Simulation summary

diamond cubic Si, Au–C defect pair (Au(Si)–C(Si)), charge 0, spin 1/2, about Cs symmetry, nucleus: Si with 4 Si at 2.35 to 2.38 Å, 7.63 Å from the atom with the most spin, mean of 2 alike | hybrid DFT (HSE06) (remark: the isotropic part lacks core polarization) | ²⁹Si isotropic hyperfine coupling constant: -11.5 MHz | anisotropic ²⁹Si hyperfine constant b (A∥ = a + 2b): -2.10 MHz